Simulation summary

| formula | symmetry | system | functional | remark | result |
|---|---|---|---|---|---|
| cubic La<sub>3</sub>Sb(311) surface | Pm-3m | 8.9 Å film | r2SCAN | - | N(E) within ~0.2 eV of E<sub>F</sub> 1.211 states/eV per atom |
| rhombohedral Sr<sub>2</sub>PtAl | R3m | - | r2SCAN | - | N(E) within ~0.2 eV of E<sub>F</sub> 0.771 states/eV per atom; mean Fermi speed 4.499 10⁵ m/s |
| trigonal YZr<sub>2</sub>N<sub>3</sub>(10-10) surface | P-3m1 | 14.2 Å film | LDA | - | N(E) within ~0.2 eV of E<sub>F</sub> 0.356 states/eV per atom |
| rhombohedral Sc<sub>4</sub>HfN<sub>4</sub>(10-11) surface | R-3m | 11.0 Å film | HSE06 | - | N(E) within ~0.2 eV of E<sub>F</sub> 0.320 states/eV per atom |
| monoclinic Zr<sub>3</sub>Zn<sub>4</sub>In<sub>2</sub>(110) surface | C2/m | 7.9 Å film | PBEsol | - | N(E) within ~0.2 eV of E<sub>F</sub> 0.902 states/eV per atom |
| PtAl3 | Pnma | (110) surface, 7.6 Å film | v2-sregTM | - | N(E) within ~0.2 eV of E<sub>F</sub> 0.384 states/eV per atom |
| Sc6Ru5Co | Immm | (001) surface, 13.4 Å film | HSE06 | - | N(E) within ~0.2 eV of E<sub>F</sub> 0.376 states/eV per atom |
| Co4ZnGa3 | R-3m | (10-10) surface, 4.6 Å film | HSE06 | - | N(E) within ~0.2 eV of E<sub>F</sub> 0.251 states/eV per atom; degree of spin polarisation around E<sub>F</sub> 44.02 %; largest on-site spin moment 2.033 Bohr magnetons |
| Ca2AlF8 | C2/m | (100) surface, 4.4 Å film | LDA | doubtful: the average over energy may be far from the value at the Fermi level itself, and can even change the other way | N(E) within ~0.2 eV of E<sub>F</sub> 0.556 states/eV per atom |
| rhombohedral Ba<sub>2</sub>PtGa | R3m | - | PBEsol | - | N(E) within ~0.2 eV of E<sub>F</sub> 1.016 states/eV per atom; Voigt–Reuss–Hill shear modulus 6.63 GPa; Hill-averaged Young's modulus 17.70 GPa; C<sub>11</sub> 50.33 GPa; C<sub>12</sub> 28.62 GPa; C<sub>13</sub> 6.33 GPa |
| tetragonal VIr<sub>3</sub>In<sub>2</sub>(110) surface | P4/mmm | 4.1 Å film | LDA | - | N(E) within ~0.2 eV of E<sub>F</sub> 0.770 states/eV per atom |
| hexagonal Zr<sub>4</sub>GeC<sub>2</sub>As | P-6m2 | - | r2SCAN | - | N(E) within ~0.2 eV of E<sub>F</sub> 0.352 states/eV per atom |